According to DFT (PBE), Ni₂CuSn in R3m ((0001)-plane biaxial strain: +2%, cell clamped out of plane) has a density of states within about 0.2 eV of the Fermi level of 0.538 states/eV per atom.